LiCrCoIO6 in R3, #146
functional: r2SCAN
remark: doubtful: it includes the strain energy of another functional's geometry
E_mix (ref. LiCo2IO6 and LiCr2IO6, both R3): 79.62 meV atom⁻¹